Simulation summary

## Si dangling bond back-bonded to three Si atoms near the SiO$_2$/Si(001) interface, 0.7 Å into the Si from interface 2, total charge 0, reaction: Si-H + H2O → Si-OH + H2
r²SCAN + harmonic transition-state theory results
remark: one path at one site in one model; only H's modes are counted; no tunnelling; not checked against measurements
forward-rate isotope ratio, H over D, at T = 125 °C: 4.6
forward-rate isotope ratio, H over D, at T = 400 °C: 2.7
k$_H$/k$_D$ for the reverse reaction at 125 °C: 2.0
k$_H$/k$_D$ for the reverse reaction at 400 °C: 2.0